Computed values

Formula, Symmetry, Case, Functional, Remark, Result
GaAs, F4̄3m, "in compression along [110], other stresses relaxed", DFT-r2SCAN, past the first instability in r2SCAN; on a coarse k-mesh that may miss the band edges, Eg at σ_max(r2SCAN) 0.00 eV
AlN, P6₃mc, "ordered alloy formed by replacing 1 out of every 4 Al atoms with Ga, wurtzite structure, neutral Al3GaN4 cell of symmetry P3m1, Ga fills whole (0001) planes, in tension along [0001], other stresses relaxed", HSE06 on r2SCAN geometries, on a coarse k-mesh that may miss the band edges, "band gap at the r2SCAN peak stress (highest occupied to lowest unoccupied level, zero if the solute adds carriers) 2.76 eV"